First-principles data

With HSE06 on r2SCAN+rVV10 geometries, we obtain for Y-Nb co-doped m-ZrO2 (P21/c), 6.25 cat% Y and 6.25 cat% Nb (in-plane lattice fixed to the polar phase's (001) plane at +2% biaxial strain, most stable orientation of this phase, one Zr28Y2Nb2O64 special quasirandom structure) (remark: not checked against measurements) an energy relative to the polar o-phase (Pca2_1) film of -90.4 meV per formula unit. Calculations on La-doped antipolar orthorhombic Pbca ZrO2 with 12.5% La on the cation sites and 3.12% charge-compensating O vacancies on the O sites (in-plane lattice fixed to the polar phase's (001) plane at +2% biaxial strain, most stable orientation of this phase, one Zr28La4O62 special quasirandom structure) with PBEsol (remark: not checked against measurements; the polar phase is strongly distorted) yield an energy relative to the polar o-phase (Pca2_1) film of -9.5 meV per formula unit.